Calculated properties

orthorhombic VCoNi3Si7 [Amm2, no. 38], silicon-site antimony (site 3 of 5), 1 out of 14 by HSE06 → ΔE_sub 1.81 eV
tetragonal Co3Ni [I4/mmm, no. 139] by r2SCAN → bulk modulus 217 GPa
rhombohedral Ni2AuSn2Sb2 [R-3m, no. 166] by OFR2 (remark: doubtful: it includes the strain energy of another functional's geometry) → E_f -0.17 eV/atom
(0 1 0) orthorhombic ordered Zr0.5Ti1.5N surface [Amm2, no. 38], 10.4-Å-thick slab by PBEsol → vacuum work function 3.62 eV